Q: What does PBEsol give for Fe5Pt4 (I4/mmm) (no spin)?
A: The density of states within about 0.4 eV of the Fermi level is 1.632 states/eV per atom and the energy relative to the ferromagnetic start is 234.9 meV per Fe atom.

Task: estimate the r2SCAN+D4 result for C20H20F6O4PS12 (P-1) (+1.5% uniaxial strain along [010], other dimensions held).
Answer: density of states within about 0.4 eV of the Fermi level 0.069 states/eV per atom

Task: estimate the optB88-vdW result for SrCuNiP2 (F222) (I-4m2 site ordering).
Answer: density of states within about 0.4 eV of the Fermi level 0.333 states/eV per atom

Q: What does BEEF-vdW give for Ta2RhAuCo2Cd2 (P-4m2) ((110) in-plane biaxial strain of +2%)?
A: The density of states within about 0.4 eV of the Fermi level is 0.618 states/eV per atom, the spin polarisation near the Fermi level is 1.01 % and the largest spin moment on one atom is 1.115 μB.

Task: estimate the r2SCAN result for CoSnF6 (I4/m) (FM ordering) (remark: doubtful: the run may have ended in a false, metastable or unconverged electronic or spin state).
Answer: density of states within about 0.4 eV of the Fermi level 0.368 states/eV per atom and spin polarisation near the Fermi level -100 %

Q: What does PBEsol give for Ca2Ru3O8 (C2/m)?
A: The density of states within about 0.4 eV of the Fermi level is 0.624 states/eV per atom, the spin polarisation near the Fermi level is -13.60 %, the shear modulus (Hill average) is 50.60 GPa, the Young's modulus (Hill average) is 136.2 GPa, the largest spin moment on one atom is 0.329 μB and the Poisson's ratio (Hill average) is 0.345.

Q: What does PBEsol give for Cu8InSn2 (C2/m)?
A: The density of states within about 0.4 eV of the Fermi level is 0.297 states/eV per atom.

Task: estimate the PBEsol result for HfTiZr2Pt2Si6 (Cm) (on the lattice of HfTiZr2Ni2Si6).
Answer: density of states within about 0.4 eV of the Fermi level 0.581 states/eV per atom

Q: What does r2SCAN give for MgNiAgIn (P-42m)?
A: The density of states within about 0.4 eV of the Fermi level is 0.382 states/eV per atom.

Q: What does HSE06 give for Co3Ga2SnGe (C2/c) (treated as non-magnetic)?
A: The density of states within about 0.4 eV of the Fermi level is 0.360 states/eV per atom.

Q: What does r2SCAN give for MgMnRu2 (R-3m)?
A: The density of states within about 0.4 eV of the Fermi level is 0.987 states/eV per atom and the largest spin moment on one atom is 3.168 μB.

Task: estimate the LDA result for Nb2WSi3C6 (P3m1).
Answer: density of states within about 0.4 eV of the Fermi level 0.295 states/eV per atom

Q: What does PBEsol give for SnMoO4 (I41md)?
A: The density of states within about 0.4 eV of the Fermi level is 0.286 states/eV per atom, the spin polarisation near the Fermi level is 31.02 % and the largest spin moment on one atom is 1.583 μB.

Task: estimate the rVV10 result for Cr2Ru5Rh5 (Pmmm).
Answer: density of states within about 0.4 eV of the Fermi level 1.171 states/eV per atom

Task: estimate the PBEsol result for SrSn2 (C2/m).
Answer: density of states within about 0.4 eV of the Fermi level 0.161 states/eV per atom and highest zone-centre vibration of the computed cell 161.4 cm⁻¹

Q: What does HSE06 give for InCuS (R-3m) (remark: doubtful: the average over energy may be far from the value at the Fermi level itself, and can even change the other way)?
A: The density of states within about 0.4 eV of the Fermi level is 0.091 states/eV per atom.

Q: What does r2SCAN+rVV10 give for Hf2SnV2S10 (P-3m1) (using the Hf2SnV2Se10 cell parameters)?
A: The density of states within about 0.4 eV of the Fermi level is 0.357 states/eV per atom, the spin polarisation near the Fermi level is 86.13 % and the largest spin moment on one atom is 1.428 μB.

Q: What does HSE06+D3(BJ) give for C4H6Se4 (P21/c)?
A: The density of states within about 0.4 eV of the Fermi level is 0.095 states/eV per atom.

Q: What does N12 give for Hf5SSe4Te5 (P3m1) (on the lattice of Pt5SSe4Te5)?
A: The density of states within about 0.4 eV of the Fermi level is 0.299 states/eV per atom.

Q: What does optB88-vdW give for Zr3RuZn2 (P4/mmm) (remark: doubtful: the average over energy may be far from the value at the Fermi level itself, and can even change the other way)?
A: The density of states within about 0.4 eV of the Fermi level is 0.578 states/eV per atom.

Task: estimate the LDA result for USn3 (P4/mmm) ((110) in-plane biaxial strain of +4.5%).
Answer: density of states within about 0.4 eV of the Fermi level 1.777 states/eV per atom, energy relative to the unstrained cell 48.09 meV/atom and mean in-plane stress, positive in tension 6.731 GPa

Task: estimate the PBEsol result for Hf2Ti6SiGe3 (C2).
Answer: density of states within about 0.4 eV of the Fermi level 0.620 states/eV per atom

Q: What does PBEsol give for Cr4CP3 (C2)?
A: The density of states within about 0.4 eV of the Fermi level is 0.683 states/eV per atom.

Q: What does LDA give for AgMnBi (P4/nmm)?
A: The density of states within about 0.4 eV of the Fermi level is 0.603 states/eV per atom and the largest spin moment on one atom is 3.350 μB.